{"formula": "clean (110)-oriented NiAl surface", "case": "F atom (bonded to 2 Al of the surface; one of 2 alike) of reacted F2 (split into 2 × F (on Al)), surface coverage 1.08 nm⁻²", "xc": "RPBE ΔSCF on r²SCAN+rVV10 geometries", "remark": "not checked against measurements; other products may be lower", "F 1s core-level shift vs. F-bonded F in gaseous F2 (adsorbate-free surface work function added to the binding energy) [eV]": -7.17}
{"formula": "otherwise clean Si(001)-(2×1) surface", "case": "reaction AlCl2* → AlCl* + Cl* (decomposition of an adsorbed fragment; the group's Cl moves to a surface Si atom that is two bonds from its site, and its Al atom bonds to a surface Si atom that is three or more bonds from its site) at the two atoms of one dimer (Si-AlCl2 and Si-Cl), 2.36 nm² simulation cell", "xc": "transition-state theory on HSE06-D3(BJ)//r²SCAN+rVV10", "remark": "r2SCAN+rVV10 missed its lab check on barriers; the saddle may be that of another motion; the surface rearranged as it relaxed", "decadic logarithm of the kinetic constant in 1/s for an intermediate crossing the barrier at 400 °C": 10.6, "decadic logarithm of the kinetic constant in 1/s for an intermediate crossing the barrier at 600 °C": 11.1, "decadic logarithm of the kinetic constant in 1/s for an intermediate crossing the barrier at 800 °C": 11.4, "decadic logarithm of the kinetic constant in 1/s for an intermediate crossing the barrier at 1000 °C": 11.7}